[DFT-PBEsol] GaAl2 in C2/c, monoclinic: DOS near EF (about ±0.2 eV) = 0.380 states/eV per atom
[DFT-PBE] IrPt3Si4 in I4mm, tetragonal: DOS near EF (about ±0.2 eV) = 0.160 states/eV per atom
[PW91] TiVO4 in I-4m2, tetragonal: DOS near EF (about ±0.2 eV) = 0.529 states/eV per atom, spin polarization near EF = 97.95 %, highest spin magnetic moment among all atomic sites = 0.992 Bohr magnetons
[DFT-PBE] WReO6, sheet (remark: doubtful): DOS near EF (about ±0.2 eV) = 0.251 states/eV per atom
[DFT-PBEsol] VSSe, sheet: DOS near EF (about ±0.2 eV) = 0.520 states/eV per atom, spin polarization near EF = -11.09 %, average in-plane Young's modulus of the sheet = 89.11 N/m, highest spin magnetic moment among all atomic sites = 0.730 Bohr magnetons
[GFN1-xTB (tight binding)] Si7C in Amm2, -3.6% biaxial strain in the (001) plane, other dimensions held: DOS near EF (about ±0.2 eV) = 0.159 states/eV per atom, ΔE vs. the undeformed cell = 35.24 meV/atom, mean biaxial stress (tension positive) = -9.012 GPa
[rSCAN] ZrNb3Si4 in Pmmm (remark: doubtful): DOS near EF (about ±0.2 eV) = 0.457 states/eV per atom
[DFT (LDA)] Ti2SiPb in P-6m2, on the lattice of Ti2SiGe: DOS near EF (about ±0.2 eV) = 0.599 states/eV per atom, Fermi-surface average of vF = 2.870 10⁵ m/s
[DFT-PBEsol] AgSn in P6_3/mmc, hexagonal: DOS near EF (about ±0.2 eV) = 0.363 states/eV per atom, Fermi-surface average of vF = 11.26 10⁵ m/s, ΔE (vs. P3m1 phase) = -77.56 meV/atom
[DFT-r2SCAN] Hf2WSiC4 in P3m1, trigonal: DOS near EF (about ±0.2 eV) = 0.358 states/eV per atom
[PBE+D3(BJ)] TiSnSe4 in P2/m, monoclinic: DOS near EF (about ±0.2 eV) = 0.295 states/eV per atom
[DFT-PBE] Pt3PdSi4 in Pm, monoclinic, +2.25% biaxial strain in the (010) plane, other dimensions held: DOS near EF (about ±0.2 eV) = 0.252 states/eV per atom, ΔE vs. the undeformed cell = 16.30 meV/atom, mean biaxial stress (tension positive) = 7.103 GPa
[rev-vdW-DF2] SnBi2P2I2 in R3m, rhombohedral, at 1.5 GPa: DOS near EF (about ±0.2 eV) = 0.548 states/eV per atom
[DFT-PBE] Zr3CN in R3c, rhombohedral: DOS near EF (about ±0.2 eV) = 0.780 states/eV per atom
[DFT-PBEsol] HfNbTi2Si4 in Pmmm, orthorhombic, +2% biaxial strain in the (001) plane: DOS near EF (about ±0.2 eV) = 0.589 states/eV per atom, ΔE vs. the undeformed cell = 5.422 meV/atom, mean biaxial stress (tension positive) = 2.836 GPa
[PW91] YLiSi in P-62m, on the lattice of YAgSi (remark: doubtful): DOS near EF (about ±0.2 eV) = 0.102 states/eV per atom